When an O atom (bonded to 3 In; 3.59 Å from the defect) at an O vacancy (charge 0; the missing O was bonded to 3 In and 1 Zn; nearest metals Zn at 1.8 Å, In at 1.9 Å, In at 2.1 Å, In at 2.2 Å and In at 3.6 Å) in amorphous In-Ga-Zn oxide (In:Ga:Zn = 2:1:1) is calculated with HSE06 on r²SCAN geometries (remark: such values missed their lab check; a learned potential made the glass; includes a lasting rearrangement of the glass), the quadrupole coupling C_Q of ¹⁷O is 3.96 MHz.
When an O atom (bonded to 1 In, 1 Ga and 2 Zn; 2.46 Å from the defect) at interstitial H (charge +1; as a hydroxyl; nearest metals Zn at 2.4 Å, Ga at 2.6 Å, Ga at 2.6 Å, In at 3.1 Å and Zn at 3.2 Å) in low-density amorphous InGaZnO4 (5.53 g/cm³) is calculated with LAK on r²SCAN geometries (remark: such values missed their lab check; a learned potential made the glass), the quadrupole coupling C_Q of ¹⁷O is -3.15 MHz.
When an O atom (bonded to 5 Zn; 2.83 Å from the defect) at an O vacancy holding one H (charge -1; as H on metal; the missing O was bonded to 1 In and 3 Zn; nearest metals Zn at 1.9 Å, Zn at 2.0 Å, Zn at 2.1 Å, In at 2.1 Å and Zn at 3.0 Å) in amorphous oxide of In and Zn in the atomic ratio 1:3 is calculated with LAK on r²SCAN geometries (remark: such values missed their lab check; a learned potential made the glass; it may ionize in a larger cell; metals trap two of the electrons, and in HSE06 such forms are almost never as stable as charge +1), the quadrupole coupling C_Q of ¹⁷O is -3.00 MHz.
When an O atom (bonded to 3 In and 1 Zn; 3.71 Å from the defect) at an O vacancy holding two H (charge +2; as one H on metal and a hydroxyl; the missing O was bonded to 4 In; nearest metals In at 2.0 Å, In at 2.2 Å, In at 2.3 Å, In at 2.5 Å and Ga at 3.5 Å) in non-crystalline In–Ga–Zn oxide with [In]:[Ga]:[Zn] = 3:1:2 is calculated with LAK on r²SCAN geometries (remark: such values missed their lab check; a learned potential made the glass; includes a lasting rearrangement of the glass), the quadrupole coupling C_Q of ¹⁷O is -1.49 MHz.
When an O atom (bonded to 2 In and 1 Ga; 2.50 Å from the defect) at an O vacancy holding one H (charge -1; as H on metal; the missing O was bonded to 2 In and 1 Ga; nearest metals Ga at 1.5 Å, In at 2.0 Å, In at 2.4 Å, Ga at 3.0 Å and Ga at 3.4 Å) in amorphous oxide of In and Ga in the atomic ratio 1:2 is calculated with DFT (r2SCAN) (remark: such values missed their lab check; a learned potential made the glass; metals trap two of the electrons, and in HSE06 such forms are almost never as stable as charge +1), the quadrupole coupling C_Q of ¹⁷O is 6.17 MHz and the field-gradient asymmetry η is 0.24.
We ran LAK on r²SCAN geometries on an O atom (bonded to 1 In and 2 Zn at 2.02 to 2.20 Å) in non-crystalline In–Ga–Zn oxide with [In]:[Ga]:[Zn] = 5:1:3 (non-defective cell, melt-quench realization 3) (remark: such values missed their lab check; a learned potential made the glass) and found that its quadrupole coupling C_Q of ¹⁷O is -2.04 MHz.
When an O atom (bonded to 2 In and 1 Zn; 3.79 Å from the defect) at an O vacancy holding one H (charge +1; as H on metal; the missing O was bonded to 4 In; nearest metals In at 2.1 Å, In at 2.2 Å, In at 2.8 Å, Zn at 3.2 Å and In at 3.2 Å) in amorphous oxide of In and Zn in the atomic ratio 1:1 is calculated with HSE06 on r²SCAN geometries (remark: such values missed their lab check; a learned potential made the glass; includes a lasting rearrangement of the glass), the quadrupole coupling C_Q of ¹⁷O is 3.61 MHz.
We ran LAK on r²SCAN geometries on an O atom (bonded to 1 In, 1 Ga and 1 Zn; 3.35 Å from the defect) at interstitial H (charge +1; as a hydroxyl; nearest metals Ga at 2.3 Å, Ga at 2.5 Å, Ga at 2.6 Å, In at 2.7 Å and In at 3.5 Å) in non-crystalline In–Ga–Zn oxide with [In]:[Ga]:[Zn] = 2:2:1 (remark: such values missed their lab check; a learned potential made the glass; includes a lasting rearrangement of the glass) and found that its quadrupole coupling C_Q of ¹⁷O is 4.46 MHz.
We ran DFT (r2SCAN) on an O atom (bonded to 3 In at 2.05 to 2.08 Å) in In2O3 in the amorphous phase (non-defective cell, melt-quench realization 2) (remark: such values missed their lab check; a learned potential made the glass) and found that its quadrupole coupling C_Q of ¹⁷O is 4.83 MHz and its field-gradient asymmetry η is 0.48.
We ran LAK on r²SCAN geometries on an O atom (bonded to 3 Ga at 1.85 to 1.94 Å) in amorphous In-Ga-Zn oxide (In:Ga:Zn = 1:4:1) (defect-free, quenched sample 1) (remark: such values missed their lab check; a learned potential made the glass) and found that its quadrupole coupling C_Q of ¹⁷O is 4.74 MHz.
We ran HSE06 on r²SCAN geometries on an O atom (of a hydroxyl; neighbours Ga at 1.90 Å (which has 3 O), In at 2.09 Å (6 O); H at 0.972 Å; 0.97 Å from the defect) at interstitial H (charge -1; as a hydroxyl; nearest metals Ga at 2.5 Å, In at 2.6 Å, In at 2.9 Å, Ga at 3.0 Å and In at 3.1 Å) in amorphous oxide of In and Ga in the atomic ratio 3:1 (remark: such values missed their lab check; a learned potential made the glass; metals trap two of the electrons, and in HSE06 such forms are almost never as stable as charge +1; the sign means little, as η is near 1) and found that its quadrupole coupling C_Q of ¹⁷O is 7.03 MHz and its field-gradient asymmetry η is 0.85.
When an O atom (bonded to 2 In and 1 Ga; 3.81 Å from the defect) at an O vacancy holding one H (charge +1; as H on metal; the missing O was bonded to 3 In; nearest metals In at 1.9 Å, In at 2.2 Å, In at 2.8 Å, In at 3.3 Å and In at 3.6 Å) in amorphous In-Ga-Zn oxide (In:Ga:Zn = 10:1:1) is calculated with DFT (r2SCAN) (remark: such values missed their lab check; a learned potential made the glass), the quadrupole coupling C_Q of ¹⁷O is 4.88 MHz and the field-gradient asymmetry η is 0.39.
When an O atom (bonded to 3 In at 2.04 to 2.08 Å) in amorphous oxide of In and Ga in the atomic ratio 1:1 (non-defective cell, melt-quench realization 2) is calculated with LAK on r²SCAN geometries (remark: such values missed their lab check; a learned potential made the glass), the quadrupole coupling C_Q of ¹⁷O is 5.55 MHz.
We ran DFT (r2SCAN) on an O atom (bonded to 4 In; 3.23 Å from the defect) at an O vacancy (charge +2; the missing O was bonded to 2 In, 1 Ga and 1 Zn; nearest metals Zn at 2.0 Å, In at 2.3 Å, In at 2.4 Å, Ga at 2.5 Å and Ga at 2.7 Å) in non-crystalline In–Ga–Zn oxide with [In]:[Ga]:[Zn] = 4:2:3 (remark: such values missed their lab check; a learned potential made the glass) and found that its quadrupole coupling C_Q of ¹⁷O is 3.56 MHz and its field-gradient asymmetry η is 0.35.
When an O atom (bonded to 2 In and 1 Zn; to 1 In, 1 Ga and 2 Zn without the defect; 2.15 Å from the defect) at an O vacancy holding one H (charge +1; as H on metal; the missing O was bonded to 2 In, 1 Ga and 1 Zn; nearest metals In at 1.8 Å, Zn at 2.2 Å, Ga at 2.2 Å, In at 2.5 Å and Zn at 3.4 Å) in non-crystalline In–Ga–Zn oxide with [In]:[Ga]:[Zn] = 1:3:6 is calculated with DFT (r2SCAN) (remark: such values missed their lab check; a learned potential made the glass; includes a lasting rearrangement of the glass), the quadrupole coupling C_Q of ¹⁷O is 4.97 MHz and the field-gradient asymmetry η is 0.42.
When an O atom (bonded to 4 In; 2.93 Å from the defect) at an O vacancy holding two H (charge 0; as two H on metals; the missing O was bonded to 3 In; nearest metals In at 2.0 Å, In at 2.4 Å, In at 2.5 Å, In at 2.6 Å and In at 3.1 Å) in amorphous In-Ga-Zn oxide (In:Ga:Zn = 5:1:6) is calculated with HSE06 on r²SCAN geometries (remark: such values missed their lab check; a learned potential made the glass; includes a lasting rearrangement of the glass; the sign means little, as η is near 1), the quadrupole coupling C_Q of ¹⁷O is 1.89 MHz.
We ran LAK on r²SCAN geometries on an O atom (bonded to 1 In, 1 Ga and 1 Zn; to 1 In, 1 Ga and 2 Zn without the defect; 2.83 Å from the defect) at an O vacancy holding one H (charge +1; as H on metal; the missing O was bonded to 1 In, 1 Ga and 1 Zn; nearest metals Ga at 1.6 Å, Zn at 2.0 Å, In at 2.4 Å, Zn at 3.5 Å and Zn at 3.7 Å) in non-crystalline In–Ga–Zn oxide with [In]:[Ga]:[Zn] = 2:1:2 (remark: such values missed their lab check; a learned potential made the glass) and found that its quadrupole coupling C_Q of ¹⁷O is 3.98 MHz.
When an O atom (bonded to 2 In, 1 Ga and 1 Zn; 2.86 Å from the defect) at interstitial H (charge -1; as a hydroxyl; nearest metals Zn at 2.5 Å, In at 2.5 Å, Zn at 2.6 Å, Zn at 2.6 Å and In at 2.7 Å) in non-crystalline In–Ga–Zn oxide with [In]:[Ga]:[Zn] = 1:1:4 is calculated with HSE06 on r²SCAN geometries (remark: such values missed their lab check; a learned potential made the glass; it may ionize in a larger cell; metals trap two of the electrons, and in HSE06 such forms are almost never as stable as charge +1; includes a lasting rearrangement of the glass), the quadrupole coupling C_Q of ¹⁷O is -2.33 MHz.
When an O atom (bonded to 2 In and 2 Zn; 2.55 Å from the defect) at an O vacancy (charge +2; the missing O was bonded to 2 In, 1 Ga and 1 Zn; nearest metals Ga at 2.3 Å, In at 2.3 Å, In at 2.5 Å, Zn at 2.7 Å and In at 3.6 Å) in non-crystalline In–Ga–Zn oxide with [In]:[Ga]:[Zn] = 4:1:1 is calculated with HSE06 on r²SCAN geometries (remark: such values missed their lab check; a learned potential made the glass; includes a lasting rearrangement of the glass), the quadrupole coupling C_Q of ¹⁷O is 2.18 MHz.
When an O atom (bonded to 1 In and 2 Ga; 3.94 Å from the defect) at an O vacancy (charge 0; the missing O was bonded to 1 Ga and 3 Zn; nearest metals Zn at 1.4 Å, Ga at 1.6 Å, Zn at 2.0 Å, Zn at 2.0 Å and Ga at 3.1 Å) in amorphous In-Ga-Zn oxide (In:Ga:Zn = 1:3:2) is calculated with HSE06 on r²SCAN geometries (remark: such values missed their lab check; a learned potential made the glass), the quadrupole coupling C_Q of ¹⁷O is 5.78 MHz.
When an O atom (bonded to 4 Zn; 3.61 Å from the defect) at interstitial H (charge -1; as a hydroxyl; nearest metals Ga at 2.3 Å, Ga at 2.5 Å, Ga at 2.6 Å, Zn at 3.1 Å and Zn at 3.1 Å) in amorphous oxide of Ga and Zn in the atomic ratio 1:2 is calculated with DFT (r2SCAN) (remark: such values missed their lab check; a learned potential made the glass; metals trap two of the electrons, and in HSE06 such forms are almost never as stable as charge +1), the quadrupole coupling C_Q of ¹⁷O is 5.14 MHz and the field-gradient asymmetry η is 0.27.
When an O atom (bonded to 2 Ga and 1 Zn; 3.61 Å from the defect) at interstitial H (charge -1; as H on metal; nearest metals Ga at 1.5 Å, Ga at 2.0 Å, Ga at 3.2 Å, Zn at 3.3 Å and Ga at 3.6 Å) in amorphous oxide of Ga and Zn in the atomic ratio 5:1 is calculated with DFT (r2SCAN) (remark: such values missed their lab check; a learned potential made the glass; usually not the lowest form at this charge; includes a lasting rearrangement of the glass), the quadrupole coupling C_Q of ¹⁷O is 5.57 MHz and the field-gradient asymmetry η is 0.40.
We ran LAK on r²SCAN geometries on an O atom (bonded to 4 Ga; to 3 Ga without the defect; 2.80 Å from the defect) at interstitial H (charge +1; as a hydroxyl; nearest metals Ga at 2.4 Å, Ga at 2.5 Å, Ga at 2.5 Å, Ga at 2.7 Å and Ga at 2.8 Å) in amorphous Ga2O3 (remark: such values missed their lab check; a learned potential made the glass) and found that its quadrupole coupling C_Q of ¹⁷O is -3.93 MHz.
We ran HSE06 on r²SCAN geometries on an O atom (of a hydroxyl; neighbours Ga at 1.86 Å (which has 4 O), Ga at 1.96 Å (5 O); H at 0.982 Å; 0.98 Å from the defect) at interstitial H (charge +1; as a hydroxyl; nearest metals Ga at 2.3 Å, Ga at 2.4 Å, Ga at 2.5 Å, Ga at 2.8 Å and Ga at 3.4 Å) in amorphous oxide of In and Ga in the atomic ratio 1:5 (remark: such values missed their lab check; a learned potential made the glass; includes a lasting rearrangement of the glass) and found that its quadrupole coupling C_Q of ¹⁷O is 7.62 MHz and its field-gradient asymmetry η is 0.28.